Computed values

initially clean Mo(100) with 2.5 F atoms added per nm², recoil ejection of Mo from the surface, θ = 0° kick along the outward normal to Mo, 7.291 eV, anchored by 9 Mo-Mo and 1 Mo-F bonds, 1.70 Å below the highest atom, 0.79 nm² cell, 0 K, single trajectory; r²SCAN molecular dynamics; magnetic moment within the Mo's atomic spheres (at 172.43 fs) 4.51 μB; magnetic moment within the Mo's atomic spheres (at 224.73 fs) 4.54 μB